Simulation summary

PBEsol predicts that a free-standing 2D crystal of Sn<sub>3</sub>TaSe<sub>8</sub> (biaxial in-plane strain ε = +2%) (remark: doubtful) has a density of states within about 0.2 eV of the Fermi energy of 0.255 states/eV per atom.